Simulation summary

Formula, Space group, System, Method, Remark, Result
trigonal ordered Mg₀.₂₅Zn₀.₇₅O, "P3m1, No. 156", under biaxial strain of -1.2% in the (0001) plane, GGA-PBEsol, -, hole conductivity effective mass (directional harmonic mean) 0.628 mₑ; strain energy per atom 2.420 meV atom⁻¹; mean biaxial stress (tension positive) -2.594 GPa
PbSi3CGe3, Pmm2, -, GGA-PBEsol, -, ΔH_f 0.3 eV per atom
tetragonal MnFeCo₃Ni₃, "P4̄m2, No. 115", -, SCAN, -, net spin moment 1.7 μB/atom
monoclinic ScAlO₃, "C2/m, No. 12", -, GGA-PBE, doubtful, hole conductivity effective mass (directional harmonic mean) 2.304 mₑ